Simulation summary

| compound | space group | case | theory | result |
|---|---|---|---|---|
| AgSnBi | R3̄m, no. 166 | - | LDA | volume per atom 28 Å³ per atom |
| LaY3O6 | R3 | neutral Y vacancy (site 1 of 3), 30-atom cell | r2SCAN | mean radial displacement of the defect's first coordination shell (positive outward) 0.352 angstrom; maximum host-atom displacement 0.411 angstrom |
| Ir₅Co₉ | P3m1, no. 156 | point defect Mn_Co (site 2 of 9), Mn doping level: 11.1% | r2SCAN | density of electronic states g(E) within roughly 0.4 eV on either side of the Fermi level 0.912 states/eV per atom; spin polarization near E_F -22.20 %; total magnetization of the cell 20.11 μB; highest spin magnetic moment among all atomic sites 3.109 μB |
| HgP₂ | P6₃/mmc, no. 194 | (112̄0) facet, 6.6-Å-thick slab | r2SCAN | workfunction 5.0 eV |